| compound | symmetry | case | method | result |
|---|---|---|---|---|
| Cs2HgCd2Te4 | Ibam | (123) surface | r2SCAN+rVV10 | surface energy 0.29 J/m2 |
| tetragonal Cu2W4O11Te2 | No. 139 | - | r2SCAN | shear modulus 65 GPa; Young's modulus 167 GPa |
| FeGa3O6 | P-1 | - | r2SCAN+U | bulk modulus 175 GPa |
| trigonal Ti3Sn2B4 | No. 164 | - | PBEsol | magnetic moment 0.00 μB/atom |